Simulation summary

## gaseous Cu4(C3H9O3P)4(O2CCF3)4 in the saturated vapor over solid Cu4(C3H9O3P)4(O2CCF3)4 (C3H9O3P has SMILES COP(OC)OC), P-1 molecular crystal, primitive cell of 2 formula units, disorder represented by an ordered model
r2SCAN+rVV10//rev-vdW-DF2 results
remark: the same calculation in rev-vdW-DF2 missed its lab check on differences between like compounds; melting and decomposition are ignored; a very soft mode may overstate the entropy and pressure
gas-phase mole fraction at the 1 Torr saturation temperature: 0.0050

## a-SiOC (9 at.% C, H-free, Si42C10O64 supercell), one He atom, at the minimum-energy site of one simulation cell, centre 3.01 Å from the closest atom of the guest-free glass, closest contact He···O = 3.01 Å
r2SCAN on r2SCAN+rVV10 geometries results
remark: not checked against measurements; the glass is a bond-switching model
E(host + dissolved gas) − E(host) − E(free gas): 0.00 eV

## β-Si3N4 (P63/m), C on Si's site next to interstitial H, charge +1, atom: C with 3 N at 1.37 to 1.41 Å, part of the defect
DFT-r2SCAN results
ground-state Bader charge of C: 1.55 e

## clean Pt(111), reaction Si(nPr)(OMe)3 → C6H15O3Si* + H* (by C-H scission; Si(nPr)(OMe)3 = trimethoxy(propyl)silane), surface cell area 1.07 nm²
rev-vdW-DF2//r2SCAN+rVV10 results
remark: not checked against measurements; its electronic state is in doubt
reaction energy to the adsorbed products relative to the separated reactants (annealed surface): -1.10 eV

## porous low-k organosilicate glass (SiCOH) with two methyl groups per three Si atoms (simulated as Si27C18O45H54), reaction Si-O + HF → Si-F + H-O of one molecule with one Si-O bond, attack on Si bonded to 3 O and 1 C, cleaving one 1.62 Å bond to O that bridges 2 Si at 136°, site chosen for low TS energy
transition-state theory on r2SCAN+rVV10 results
remark: not checked against measurements; the glass is a bond-switching model; may be several orders of magnitude too high; the highest of 2 saddles; no tunnelling or back reaction
log10 of the first-order rate constant in s⁻¹ at 25 °C for a molecule adjacent to the bond: -5.9
log₁₀ of the pseudo-first-order rate constant per bond in s⁻¹, in equilibrium with gas at 1 bar and 25 °C: -5.9

## the reaction NHNH* → 2 NH* on Ru(10-15)
harmonic transition-state theory on RPBE//rev-vdW-DF2 results
log10 k_fwd (s⁻¹) at 200 °C: 7.2
log10 k_fwd (s⁻¹) at 300 °C: 8.3
log10 k_fwd (s⁻¹) at 400 °C: 9.1
base-10 logarithm of the per-site reverse rate constant in s⁻¹ at 300 °C and unit coverages: -6.6
log10 of the reaction probability per gas-surface collision at 300 °C: 0.0

## O3≡Si• dangling bond near the SiO2/Si0.75Ge0.25(001) interface, with the Si0.75Ge0.25 pseudomorphically strained to Si, 3.6 Å into the amorphous SiO2 from interface 2, total charge 0, reaction: Si-Cl + H2O → Si-OH + HCl
HISS + transition-state theory with a kT/h prefactor results
remark: one path at one site in one model; not checked against measurements
decadic logarithm of the ZPVE-corrected rate constant of the reverse reaction in s⁻¹ at 125 °C: -6.7
decadic logarithm of the ZPVE-corrected rate constant of the reverse reaction in s⁻¹ at 400 °C: 1.5

## diamond cubic elemental silicon, V(Si)–Ge(Si) center, charge +1, spin 1/2, about Cs symmetry, nucleus: Si with 4 Si at 2.36 Å, 5.92 Å from the atom with the most spin
DD-PBE0 on HSE06 geometries results
remark: sensitive to the k-mesh
net spin within the atom's Voronoi cell: 0.017 electrons

## titanium disilicide (TiSi2) (Fddd, No. 70), Li impurity, chemical-potential range limited by precipitation of the pure elements or by vacancies forming spontaneously, without other compounds as competing phases
RPBE on r2SCAN geometries results
remark: the same calculation in r2SCAN missed its lab check
Ti-rich equilibrium activation enthalpy of diffusion via V_Si, with its most stable site as the zero of energy: 2.16 eV
equilibrium activation energy for diffusion by the Si vacancy mechanism, relative to its most stable site (Si-rich limit): 3.31 eV

## a-Al2O3 slab with 7.2 surface OH per nm², reaction Mo(CO)6 → Mo(CO)5* + CO at a full inhibitor layer of (dimethylamino)trimethylsilane (bound by SiMe3(NMe2) + H* → SiC3H9* + C2H7N; 2.7 per nm²), surface cell area 1.11 nm²
ωB97M-V//r2SCAN+rVV10 results
remark: not checked against measurements; from a constrained structure, not a true saddle; one patch of a glass that a learned potential made; the slab has a lower form
transition-state energy relative to the separated reactants: 1.19 eV
activation energy Ea referenced to the adsorbed state: 1.87 eV

## the reaction CH3CCHCCH3* → CH3CCHCCH2* + H* on Al/Rh-terminated RhAl(110)
RPBE//rev-vdW-DF2 results
remark: not checked against measurements
ΔEr (each adsorbed species calculated separately): 0.22 eV

## formation of [Zr(C4H4O6)(H2O)6]²⁺ from [Zr(OH)2(H2O)6]²⁺ and C4H6O6 with release of 2 H2O in aqueous solution, ligand, in any protonation state: L-tartrate
PBE0-D3(BJ)/SMD//B3LYP-D4 with 12 explicit outer waters results
remark: not checked against measurements, and ωB97M-V/SMD's mean absolute error on binding constants is 1.8 log units
log K value for the reaction at 25 °C: 10.3

## Br–Rh pair (neutral atoms, isolated), lowest electronic state found, head-on collision, vs. center-of-mass energy
scalar-relativistic CCSD(T) results
remark: not checked against measurements
apsis of the collision at 1 eV: 1.792 Å
apsis of the collision at 3 eV: 1.717 Å
apsis of the collision at 10 eV: 1.565 Å
apsis of the collision at 30 eV: 1.367 Å
apsis of the collision at 100 eV: 1.121 Å
apsis of the collision at 300 eV: 0.892 Å

## amorphous In-Zn-O with In:Zn = 1:3, Zn atom (bonded to 4 O at 1.89 to 2.04 Å), defect-free quenched configuration #2
DFT-r2SCAN results
remark: such values missed their lab check; a learned potential made the glass
electric quadrupole interaction constant C_Q(⁶⁷Zn): -22.5 MHz
quadrupolar asymmetry parameter ηQ: 0.82

## clean NiAl(110) surface, surface Al atom (bonded to 6 Ni and 4 Al, and to Cl of the adsorbate; level with the adsorbate-free surface's top heavy atom; one of 3 alike) beside reacted PCl3 (split into P (on Al and Ni) and 3 × Cl (on Al and Ni)), surface coverage 1.08 nm⁻²
RPBE ΔSCF on r2SCAN+rVV10 geometries results
remark: its lab check passed, but had no case like this; its calibration, in a metal, may not carry over; other products may be lower
aluminum 2p3/2 electron binding energy below the Fermi level after calibration against a single experimental peak: 72.83 eV

## amorphous In-Ga-Zn oxide (In:Ga:Zn = 5:1:6), O atom (bonded to 1 In and 3 Zn at 1.94 to 2.08 Å), defect-free, quenched sample 3
r2SCAN with semicore states results
remark: such values missed their lab check; a learned potential made the glass
¹⁷O NMR quadrupolar coupling parameter C_Q: -1.92 MHz

## gas-phase dissociative ionization e⁻ + AlF3(SMe2) → AlF3⁺ + Me2S + 2 e⁻
PBE0-D3(BJ)//ωB97X-D3(BJ) results
remark: not checked against measurements
0 K thermochemical limit for the reaction: 15.31 eV

## gaseous AlMe2(NMe3), name: dimethyl(trimethylamine)aluminium
binary-encounter-Bethe (BEB) theory on Hartree-Fock orbitals with an ωB97M-V threshold results
remark: not checked against measurements
electron-impact TICS at 50 eV: 19.4 Å²
electron-impact TICS at 70 eV: 20.2 Å²
electron-impact TICS at 100 eV: 19.3 Å²
electron-impact TICS at 200 eV: 15.0 Å²
electron-impact TICS at 500 eV: 8.61 Å²
electron-impact TICS at 1000 eV: 5.18 Å²

## gas-phase reaction Ru(dmp)2 → Ru(dmp) + dmp, dmp: 3-dimethylaminopropyl
a collision-limit estimate on CCSD(T)//PBE0-D3(BJ) results
remark: not checked against measurements; a ground state's spin is unsure; a large T1 diagnostic
upper-bound log10 k(p→∞) at 200 °C, with k in s⁻¹: -22.6
upper-bound log10 k(p→∞) at 300 °C, with k in s⁻¹: -14.7
upper-bound log10 k(p→∞) at 400 °C, with k in s⁻¹: -9.1

## 8-formula-unit CaTiO3 perovskite supercell with 1 Sc substituted for Ti and 1 F for O, stress-free P1 structure, lowest-energy arrangement identified
r2SCAN+rVV10 results
remark: not checked against measurements
mean distance between calcium and its coordinating neighbours: 2.453 Å
shortest bond distance involving calcium: 2.282 Å
effective number of neighbours coordinating calcium: 7.4
maximum displacement d_max of Ca from its ideal site: 0.34 Å
mean distance between titanium and its coordinating neighbours: 1.951 Å
shortest bond distance involving titanium: 1.800 Å

## bare, unpassivated NiSi(010) (space group No. 62, Pnma setting, b shortest), surface Ni atom (bonded to 4 Si, and to N and Co of the adsorbate; level with the adsorbate-free surface's top heavy atom) beside intact adsorbed Co(CO)3(NO), surface coverage 0.89 nm⁻²
RPBE ΔSCF on r2SCAN+rVV10 geometries results
remark: its lab check passed, but had no case like this; the thin slab distorts; the surface is metastable, as it has a lower form; partly dissociated, with a bond stretched by over 18%; its calibration, in a metal, may not carry over; a bond of the surface opens
nickel 2p3/2 electron binding energy below the Fermi level after calibration against a single experimental peak: 853.07 eV

## reaction Cu(hfac)2* → Cu(hfac)* + hfac* on Al-terminated θ-CuAl2(001) precovered with 0.5 hfac per nm², 1.83 nm² cell, hfac: hexafluoroacetylacetonate
optB88-vdW//rev-vdW-DF2 results
remark: the same calculation in rev-vdW-DF2 missed its lab check on clean surfaces' barriers; an adsorbed state may be short-lived; it may split as it lands; the surface itself rearranges; no saddle was found on the path; the top lies below the separated reactants or products
Ea along the proposed path (from the adsorbed reactant): -0.03 eV

## amorphous SiO2 with 4.1 OH per nm², reaction O-H* + Mo(NtBu)2(NMe2)2 → O-Mo(NtBu)2(NMe2)* + HNMe2 (Mo(NtBu)2(NMe2)2 = bis(tert-butylimido)bis(dimethylamido)molybdenum) at a full inhibitor layer of acetic acid (bound by AcOH + OH* → C2H3O2* + H2O; 3.4 per nm²), less one molecule per cell,, 1.45 nm² cell
r2SCAN+rVV10 results
remark: not checked against measurements; an unconfirmed saddle; one patch of a glass that a learned potential made; the slab has a lower form
transition-state energy relative to the separated reactants: -0.82 eV
activation energy Ea referenced to the adsorbed state: 0.14 eV

## a-TiO2 slab with 4.1 surface OH per nm², reaction O-[C6H11]* + MoCl5 → O-MoCl4* + [C6H11]Cl at a full inhibitor layer of 3-hexyne (bound by hexyne + H* → C6H11*; 2.7 per nm²), surface cell area 1.46 nm²
r2SCAN+rVV10 results
remark: not checked against measurements; one patch of a glass that a learned potential made; the separated products may be too high
E(separated products) − E(separated reactants): -0.77 eV

## amorphous InGaZnO4 with a low mass density of 5.53 g cm⁻³, In atom (bonded to 6 O at 2.07 to 2.65 Å), defect-free quenched configuration #6
DFT-r2SCAN results
remark: such values missed their lab check, which had only other elements; a learned potential made the glass
¹¹⁵In nuclear quadrupole coupling constant (C_Q): 330 MHz
quadrupolar asymmetry parameter ηQ: 0.30

## the gas-phase ion-pair formation e⁻ + ZnCl(O2CH) → Zn(O2CH)⁺ + Cl⁻ + e⁻
PBE0-D3(BJ)//ωB97X-D3(BJ) results
remark: not checked against measurements
0 K thermochemical limit for the reaction: 9.13 eV

## CuHf2Sb3 (P-4m2, No. 115), r2SCAN-optimized geometry
LAK results
average Fermi velocity: 5.87 ×10⁵ m/s

## an isolated pair of neutral Ne and Os atoms, lowest electronic state found
scalar-relativistic r2SCAN results
highest occupied one-electron energy level at an internuclear separation of 1.2 Å: -4.30 eV
highest occupied one-electron energy level at an internuclear separation of 1.3 Å: -4.00 eV
highest occupied one-electron energy level at an internuclear separation of 1.4 Å: -3.84 eV
highest occupied one-electron energy level at an internuclear separation of 1.5 Å: -3.93 eV
highest occupied one-electron energy level at an internuclear separation of 1.6 Å: -4.23 eV
highest occupied one-electron energy level at an internuclear separation of 1.8 Å: -4.71 eV

## reaction C2H6* → 2 CH3* on N-terminated ε-TaN(10-11)
r2SCAN+rVV10//rev-vdW-DF2 results
remark: the same calculation in rev-vdW-DF2 missed its lab check
forward activation barrier from the adsorbed reactant: 1.83 eV
transition-state energy referenced to the vapour-phase reactant: 1.14 eV

## hydrolytic cleavage of the B–F bond of [BF3–F]⁻ by aqueous acid (H3O⁺), with 3 extra water molecules treated explicitly, 1 mol L⁻¹ etchant, direct pathway involving no adduct
LC-ωPBE-D3(BJ)/SMD//B3LYP-D4 results
remark: this method missed its lab check
Gibbs free energy barrier at 25 °C (largest rise from the reactants or any preceding minimum): 134.4 kJ/mol
log10 k (Eyring, per bond, k in s⁻¹, 25 °C, 1 M etchant): -10.7

## one H2O molecule on free-standing monolayer 1H-MoS2 with one Mo vacancy, in the van der Waals well
r2SCAN+rVV10 results
calculated gap between the highest occupied and lowest unoccupied states at Γ for a sheet supercell of 80 atoms: 0.49 eV

## the reaction AlHCl* → AlCl* + H* on Rh(111)
harmonic transition-state theory on RPBE//rev-vdW-DF2 results
base-10 logarithm of the per-site reverse rate constant in s⁻¹ at 300 °C and unit coverages: 12.7